DFT results

| compound | system | method | remark | net reaction energy E_rxn (reference: molecule in vacuum and empty glass matrix, negative values favorable) [eV] |
|---|---|---|---|---|
| hydrogenated amorphous silicon carbide (a-SiC:H, 42 at.% H, Si40C44H60 cell) | reaction Si-C + H2S → Si-SH + H-C of one molecule with one Si-C bond, at one 1.9 Å bond picked as typical, with the attacked Si bonded to 4 C, and the leaving C to 2 H and 2 Si at angles of 106°, 108° and 109° to the bond | r²SCAN on r²SCAN+rVV10 geometries | the same calculation in r2SCAN+rVV10 missed its lab check on reaction energies; the glass is a bond-switching model | 2.64 |
| amorphous phase of GeO2 | reaction Ge-O + HBr → Ge-Br + H-O of one molecule with one Ge-O bond, at one 1.74 Å bond picked for a low product, with the attacked Ge bonded to 4 O, and the leaving O to 2 Ge at an angle of 136° to the bond | r²SCAN+rVV10 | this method missed its lab check on reaction energies; a learned potential made the glass; the attacked bond doesn't fully break | -1.12 |